Simulation summary

PBEsol on HSE06 geometries gives carbon-site nitrogen neighboring a fluorine interstitial defect in 4H-SiC (4H polytype, charge +1, spin 1/2, on the quasi-cubic site of C, about Cs symmetry, nucleus: Si with 4 C at 1.87 to 1.88 Å, 3.94 Å from the atom with the most spin, mean of 2 alike) (remark: this charge is never the stable one) a net spin within the atom's Voronoi cell of 0.008 electrons.

HSE gives silicon-site boron neighboring a hydrogen interstitial defect in beta-Si<sub>3</sub>N<sub>4</sub> (charge -1, spin 1/2, about C1 symmetry, nucleus: Si with 4 N at 1.73 to 1.76 Å, 2.57 Å from the atom with the most spin) (remark: this charge is never the stable one) a net spin within the atom's Voronoi cell of -0.003 electrons, a spin-up minus spin-down p occupation in the atom's PAW sphere of -0.002 electrons and a d contribution to the site's PAW-sphere spin magnetisation of -0.001 electrons.

HSE predicts that a rhenium interstitial defect in Si (charge -1, spin 1, about Td symmetry, nucleus: Si with 4 Si at 2.31 to 2.39 Å and 1 Re at 2.46 Å, 2.46 Å from the atom with the most spin, mean of 4 alike) (remark: sensitive to the k-mesh) has a net spin within the atom's Voronoi cell of 0.159 electrons, a s-projected spin magnetization within the atom's PAW sphere of 0.003 electrons, a spin-up minus spin-down p occupation in the atom's PAW sphere of 0.054 electrons and a d contribution to the site's PAW-sphere spin magnetisation of 0.001 electrons.

DD-PBE0 on HSE06 geometries gives Ga on Si's site in alpha-quartz SiO2 (P3221) (charge 0, spin 1/2, about C1 symmetry, nucleus: Si with 4 O at 1.59 to 1.69 Å, 1.69 Å from the atom with the most spin) (remark: HSE06, which gave the structure, may spread the hole too far) a net spin within the atom's Voronoi cell of -0.008 electrons.

HSE predicts that hafnium-site tin neighboring an oxygen vacancy in monoclinic HfO<sub>2</sub> (charge -1, spin 1/2, on the O site with 3 Hf at a mean 2.08 Å, about C1 symmetry, nucleus: Sn with 3 O at 2.12 to 2.44 Å, part of the defect and with the most spin) has a net spin within the atom's Voronoi cell of 0.381 electrons, a s-projected spin magnetization within the atom's PAW sphere of 0.206 electrons, a spin-up minus spin-down p occupation in the atom's PAW sphere of 0.165 electrons, a d contribution to the site's PAW-sphere spin magnetisation of 0.004 electrons and a f-projected spin magnetization within the atom's PAW sphere of 0.002 electrons.